Computed values

Boltzmann equation in r2SCAN run on tetragonal MgAs2 [I4_122, no. 98] finished: share of the lattice thermal conductivity that is tunnelling between modes at 300 K by the Boltzmann equation in r2SCAN = 1.00 %, ratio of the best direction's lattice thermal conductivity to the worst's at 300 K by the Boltzmann equation in r2SCAN = 1.47, lattice thermal conductivity in its worst direction at 300 K by the Boltzmann equation in r2SCAN = 6.24 W/(m K), mean width of the phonons, as a share of their frequency, at 300 K by the Boltzmann equation in r2SCAN = 0.80 %, mean lattice thermal conductivity at 300 K by the Boltzmann equation in r2SCAN = 7.22 W/(m K), mean lattice thermal conductivity in r2SCAN at 300 K in grains of 50 nm = 3.3 W/(m K)
Boltzmann equation in r2SCAN run on monoclinic Bi4ZnO9 [P2/c, no. 13] finished: share of the lattice thermal conductivity that is tunnelling between modes at 300 K by the Boltzmann equation in r2SCAN = 25.43 %, ratio of the lattice thermal conductivity in r2SCAN at 300 K in the best direction to that in the worst = 1.17, lattice thermal conductivity in r2SCAN at 300 K in the worst direction = 1.51 W/(m K), mean width of the phonons, as a share of their frequency, in r2SCAN at 300 K = 3.4 %, mean lattice thermal conductivity at 300 K by the Boltzmann equation in r2SCAN = 1.60 W/(m K)
Boltzmann equation in r2SCAN run on Cu2ScSe3 [C2/m] finished: share of the lattice thermal conductivity that is tunnelling between modes at 300 K by the Boltzmann equation in r2SCAN = 6.54 %, mean width of the phonons, as a share of their frequency, at 300 K by the Boltzmann equation in r2SCAN = 3.71 %
Boltzmann equation in r2SCAN run on monoclinic BT2 [C2, no. 5] finished: share of the lattice thermal conductivity that is tunnelling between modes at 300 K by the Boltzmann equation in r2SCAN = 25.79 %, ratio of the best direction's lattice thermal conductivity to the worst's at 300 K by the Boltzmann equation in r2SCAN = 1.33, lattice thermal conductivity in r2SCAN at 300 K in the worst direction = 2.32 W/(m K), mean width of the phonons, as a share of their frequency, at 300 K by the Boltzmann equation in r2SCAN = 3.65 %, mean lattice thermal conductivity at 300 K by the Boltzmann equation in r2SCAN = 2.73 W/(m K); vs measured: thermal conductivity = 0.0302 W/(cm K), or 3.02 W/(m K) (328.3 K)